PbZnTe2 in R3m, No. 160, sheet, 3-layer; sX-LDA; calculated E_g: 1.10 eV
Sc2Ta3C4(001) slab in C2/m, No. 12, 6.9 Å thick film; hybrid DFT (HSE06); calculated E_g: 0.00 eV
HfZr4C4N in I4/mmm, (110) surface, 9.3 Å film; hybrid DFT (HSE06); calculated E_g: 0.00 eV
Zr2Ta3Si4(010) slab in P2_1/c, No. 14, 10.2 Å thick film; hybrid DFT (HSE06); calculated E_g: 0.00 eV
La4AuAg2Ga in R-3m; DFT (LDA); calculated E_g: 0.00 eV
NbW4 in C2/m, No. 12; PBEsol+DMFT; calculated E_g: 0.00 eV
Ni2ZrGe2 in I4/mmm, (100) surface, 7.6 Å film; DFT (PBEsol); calculated E_g: 0.00 eV
CaMgSn2P4O16 in C2/m, No. 12; hybrid DFT (HSE06); calculated E_g: 5.10 eV
Pd3Ag2Sb in P2/m, No. 10; HISS; calculated E_g: 0.00 eV
CsLiSnCl6(11-20) slab in P312, No. 149, 13.0 Å thick film; sX-LDA; calculated E_g: 2.55 eV
Ti2Ni2Zn3(0001) slab in R-3m, No. 166, 12.4 Å thick film; r2SCAN+rVV10; calculated E_g: 0.00 eV
HfTi2V2N5(110) slab in I4/mmm, No. 139, 6.3 Å thick film; DFT (r2SCAN); calculated E_g: 0.00 eV
Sr3Cu2AgZn3 in P-62c, No. 190; hybrid DFT (HSE06); calculated E_g: 0.00 eV
Y7LuC3N in R3m; hybrid DFT (HSE06); calculated E_g: 0.00 eV
Ca4In2O in I4_1/amd, No. 141; OFR2; calculated E_g: 0.00 eV
Fe8In in C2/m; hybrid DFT (HSE06); calculated E_g: 0.00 eV